Computed values

DFT (r2SCAN) run on Pd2Ir13Zr2Hf3 (P4/mmm) finished: net magnetic moment μ = 0.00 μB/atom
DFT (r2SCAN) run on V4GeSiC2 (P-6m2) finished: net magnetic moment μ = 0.00 μB/atom
DFT-PBEsol run on CaGeOsO5 (C2/c) finished: net magnetic moment μ = 0.00 μB/atom
r²SCAN+rVV10 run on CuK2SbSe4 (C2) finished: net magnetic moment μ = 0.00 μB/atom
r²SCAN+rVV10 run on PdBrCl (P-1) finished: net magnetic moment μ = 0.00 μB/atom
DFT (r2SCAN) run on Sn8CuPd3 (Pm-3m) finished: net magnetic moment μ = 0.00 μB/atom
DFT-PBE run on PbSe (Cmcm) finished: net magnetic moment μ = 0.00 μB/atom
DFT (r2SCAN) run on Fe2MnMgAs2 (P4mm) finished: net magnetic moment μ = 0.17 μB/atom
DFT (r2SCAN) run on MgBa (Pm-3m) finished: net magnetic moment μ = 0.00 μB/atom
r²SCAN+rVV10 run on SiHCl3 (Pnma) finished: net magnetic moment μ = 0.00 μB/atom
r²SCAN+U run on V5MnO6 (Pmmm) finished: net magnetic moment μ = 0.00 μB/atom
r²SCAN+D4 run on stibnite (Sb2S3) finished: net magnetic moment μ = 0.00 μB/atom